DFT results

According to r²SCAN+rVV10, Cs4Ac3BiS8 in R-3m has an in-plane (ab) hole effective mass of 1.2 m_e and a m_h* (∥ c) of 5.0 m_e.
According to r²SCAN+rVV10, GaTeBr in Cmc21 has a hole effective mass along a of 0.41 m_e, a m_h* (∥ c) of 0.87 m_e and a m*_h,b of 2.8 m_e.
At the DFT-r2SCAN level, Cu3TaTeS3 in R3m shows an in-plane (ab) hole effective mass of 0.84 m_e and a m_h* (∥ c) of 0.72 m_e.
According to r²SCAN+U, Cu2Mn3Ti(PO4)6 in P1 has a hole mass m_h at 19 degrees from [111] of 3.4 m_e, a hole mass m_h at 23 degrees from [10−1] of 25 m_e and a hole effective mass m_h* at 14° from [010] of 28 m_e.
According to r²SCAN+U, VP2O7 in P21/c has a m*_h,b of 3.2 m_e.
According to r²SCAN+rVV10, BaZnSn2S6 in C2/c has a m*_h,b of 0.63 m_e, a m_h* (13° from a*) of 0.87 m_e and a hole effective mass at 13° from the c axis of 3.5 m_e.
According to r²SCAN+U, BaSrCoO4 in P21/m has an effective mass of holes at 8° to the ab-plane normal of 21 m_e, a m*_h,b of 35 m_e and a valence-band hole effective mass at an angle of 8° to a of 44 m_e.
At the r²SCAN+rVV10 level, Ba2HI2Cl in P-4m2 shows an in-plane (ab) hole effective mass of 3.1 m_e and a m_h* (∥ c) of 2.2 m_e.